With optB88-vdW//rev-vdW-DF2, we obtain for CH2N* → CH2* + N* on the Si-terminated TaSi2(10-12) surface (remark: the same calculation in rev-vdW-DF2 missed its lab check; the surface itself rearranges) an activation energy from the adsorbed reactant of 0.87 eV. Calculations on the reaction OH(surface) + HCl(g) → Cl(surface) + H2O(g) on (0001) face of α-quartz SiO2 with 9.7 geminal silanols per nm², after 9.7 OH per nm² were substituted by Cl (1.44 nm^2 surface supercell) with HSE06//r2SCAN+rVV10 (remark: not checked against measurements; a rebuilt layer, which a real surface needn't reach) yield an average ΔE of reaction over the coverage range from zero to the present coverage of 0.57 eV and a coverage-averaged reaction energy, 6.3 nm⁻² → this coverage of 0.74 eV.